Sr3Fe2Nb4O11 (space group P4/mmm) | r2SCAN | volume 12.9 Å³/atom
CsZnGaTe3 (space group C2/c) | HSE06 | calculated minimum direct band gap 2.10 eV
BeGeN2 (space group Pna21) | r2SCAN | ρ 4.96 g/cc | energy relative to competing phases -161 meV per atom | cohesive energy E_c 5.08 eV per atom
KInThCl6 (space group P-6) | HSE06 | calculated band gap 3.77 eV
NiS (space group Fm-3m) | r2SCAN | shear modulus of elasticity 71 GPa | Young's modulus E 175 GPa
HgTaS2 (space group R-3m) | r2SCAN+rVV10 | bulk elastic modulus 38 GPa
SrPbLa2Ni2Ru2O12 (space group P1) | r2SCAN | volume 12.2 Å³/atom
Ba3HfTi2O9 (space group P-3m1) | TASK | calculated offset of the lowest direct gap above the band gap from the TASK meta-GGA 0.14 eV
Li3Pd4Be16Al (space group P-43m) | PBEsol | electrical resistivity of a square nanowire 8 nm wide at 300 K 37.4 μΩ-cm
RbBaIn2(PO4)3 (space group P213) | HSE06 | total magnetic moment per atom 0.00 μ_B/atom
RhIr3S6 (space group P-1) | HSE06 | calculated minimum direct band gap 1.59 eV | ρ 9.31 g/cc | energy relative to competing phases 0 meV per atom
Si3(BO3)4 (space group F-43c) | r2SCAN+rVV10 | orientation-averaged dn/dp 10.60 10⁻³ per GPa | max. stress optical coefficient (SOC) 6.40 per TPa | largest longitudinal-mode acousto-optic figure of merit 2.06 10⁻¹⁵ s³/kg | highest value of the Brillouin figure n⁷p²/(ρv) 81.2 10⁻⁹ m² s/kg
Au3NbTe4 (space group Fmm2) | r2SCAN+rVV10 | bulk elastic modulus 35 GPa
Ru4Te7Se (space group R3), wavelength: 670, thickness: 2500, diameter: 30, bias: 5, gap: HSE06, bands: semilocal | AMSET (on r2SCAN's bands) | electron mobility in the photodiode 446.3 cm²/(V s) | μ_p in the photodiode 36.1 cm²/(V s)
Mg4(NO3)(OH)5F2 (space group P1) | r2SCAN+rVV10 | ρ 2.08 g/cc | energy relative to competing phases 39 meV per atom | cohesive energy E_c 4.39 eV per atom
AlGe8Sb (space group Imm2) | r2SCAN+rVV10 | formation energy per atom 0.00 eV per atom